{"formula": "InNi2Y2", "sg": "Immm, no. 71", "xc": "PET-OMat-S (machine-learned potential)", "minimum optical phonon frequency ω_min at the Γ point (imaginary modes negative) [cm-1]": 96.61}
{"formula": "Hf2CrN3", "sg": "Immm", "xc": "PET-OMat-S (machine-learned potential)", "minimum optical phonon frequency ω_min at the Γ point (imaginary modes negative) [cm-1]": -40.37}
{"formula": "NiPdNbTa", "sg": "P4mm, no. 99", "xc": "PET-OMat-S (machine-learned potential)", "minimum optical phonon frequency ω_min at the Γ point (imaginary modes negative) [cm-1]": 122.2}
{"formula": "AgPdNb4", "sg": "Cmmm, no. 65", "xc": "PBEsol", "minimum optical phonon frequency ω_min at the Γ point (imaginary modes negative) [cm-1]": 82.08}
{"formula": "AuCs4RbP2", "sg": "R-3m, no. 166", "xc": "PET-MAD-S 1.6+D3(BJ) (machine-learned potential)", "minimum optical phonon frequency ω_min at the Γ point (imaginary modes negative) [cm-1]": 29.32}
{"formula": "GaMo2C MAX phase", "xc": "MACE-MPA-0 (machine-learned potential)", "minimum optical phonon frequency ω_min at the Γ point (imaginary modes negative) [cm-1]": 56.90}
{"formula": "ordered SrRu2SiAs0.5P0.5", "sg": "Amm2, no. 38", "case": "-1% uniaxial strain along [010]", "xc": "r2SCAN", "minimum optical phonon frequency ω_min at the Γ point (imaginary modes negative) [cm-1]": 115.2}
{"formula": "Cd3Se2Te", "sg": "Imm2", "xc": "LDA", "minimum optical phonon frequency ω_min at the Γ point (imaginary modes negative) [cm-1]": 37.40}
{"formula": "WC-type NbN", "case": "+1.5% shear strain between [11-20] and [1-100]", "xc": "SevenNet-l3i5 (machine-learned potential)", "minimum optical phonon frequency ω_min at the Γ point (imaginary modes negative) [cm-1]": 433.7}
{"formula": "CuLaS2", "sg": "P3m1, no. 156", "case": "at 1 GPa", "xc": "PBEsol", "minimum optical phonon frequency ω_min at the Γ point (imaginary modes negative) [cm-1]": 78.16, "average high-frequency dielectric constant": 9.030, "static refractive index n(0) averaged over directions": 3.005, "birefringence (ne − no)": -0.013}
{"formula": "SrGaAlS4", "sg": "P4/nbm", "xc": "HSE06", "minimum optical phonon frequency ω_min at the Γ point (imaginary modes negative) [cm-1]": 57.92}
{"formula": "KLi2As", "sg": "Pmmn", "xc": "PBEsol", "minimum optical phonon frequency ω_min at the Γ point (imaginary modes negative) [cm-1]": 78.45, "direction-averaged lattice contribution to the thermal conductivity at room temperature [W/m·K]": 2.437, "direction-averaged lattice contribution to the thermal conductivity at room temperature with every element isotopically pure [W/m·K]": 2.469}
{"formula": "YInSc3N5", "sg": "R3m, no. 160", "xc": "PET-OMAD-S (machine-learned potential)", "minimum optical phonon frequency ω_min at the Γ point (imaginary modes negative) [cm-1]": 92.75, "direction-averaged lattice contribution to the thermal conductivity at room temperature [W/m·K]": 9.328, "κL perpendicular to c at room temperature [W/m·K]": 10.47, "lattice contribution to the c-axis thermal conductivity at room temperature [W/m·K]": 7.039, "direction-averaged lattice contribution to the thermal conductivity at room temperature with every element isotopically pure [W/m·K]": 9.333}
{"formula": "MgBeZn4S6", "sg": "P3m1", "xc": "PBEsol", "minimum optical phonon frequency ω_min at the Γ point (imaginary modes negative) [cm-1]": 40.13, "average high-frequency dielectric constant": 5.618, "direction-averaged lattice contribution to the thermal conductivity at room temperature [W/m·K]": 13.52, "κL perpendicular to c at room temperature [W/m·K]": 15.81, "direction-averaged lattice contribution to the thermal conductivity at room temperature with every element isotopically pure [W/m·K]": 14.32, "static refractive index n(0) averaged over directions": 2.370}
{"formula": "InNaFr2F6", "sg": "Fm-3m, no. 225", "xc": "PET-MAD-S 1.6 (machine-learned potential)", "minimum optical phonon frequency ω_min at the Γ point (imaginary modes negative) [cm-1]": -29.60}
{"formula": "In2S3", "sg": "C2/m, no. 12", "xc": "HSE06", "minimum optical phonon frequency ω_min at the Γ point (imaginary modes negative) [cm-1]": 29.67}
{"formula": "Ag2SI4", "sg": "I4/m, no. 87", "xc": "r2SCAN+D3(BJ)-ATM", "minimum optical phonon frequency ω_min at the Γ point (imaginary modes negative) [cm-1]": 32.55, "average high-frequency dielectric constant": 7.112, "static refractive index n(0) averaged over directions": 2.667}
{"formula": "Y2ScPt6Pd3", "sg": "C2/m", "case": "+1.5% biaxial strain in the (010) plane", "xc": "r2SCAN", "minimum optical phonon frequency ω_min at the Γ point (imaginary modes negative) [cm-1]": 63.12}
{"formula": "Al2In2Sc3N7", "sg": "R-3m, no. 166", "case": "-2% biaxial strain in the (0001) plane", "xc": "HSE06", "minimum optical phonon frequency ω_min at the Γ point (imaginary modes negative) [cm-1]": 79.63}
{"formula": "GaIn2YN4", "sg": "Pmm2, no. 25", "xc": "HSE06", "minimum optical phonon frequency ω_min at the Γ point (imaginary modes negative) [cm-1]": 96.86}
{"formula": "ZnCaSr", "sg": "P4/nmm, no. 129", "xc": "r2SCAN", "minimum optical phonon frequency ω_min at the Γ point (imaginary modes negative) [cm-1]": 62.34}
{"formula": "LaTeF", "sg": "P6_3/mmc, no. 194", "xc": "AM05", "minimum optical phonon frequency ω_min at the Γ point (imaginary modes negative) [cm-1]": 71.76}
{"formula": "CsKBr2", "sg": "R-3m", "case": "at 2 GPa", "xc": "r2SCAN", "minimum optical phonon frequency ω_min at the Γ point (imaginary modes negative) [cm-1]": 73.75}
{"formula": "Rb2KAlF6", "sg": "P-3m1", "xc": "PBEsol", "minimum optical phonon frequency ω_min at the Γ point (imaginary modes negative) [cm-1]": -29.23, "average high-frequency dielectric constant": 1.826, "static refractive index n(0) averaged over directions": 1.351, "birefringence (ne − no)": -0.018}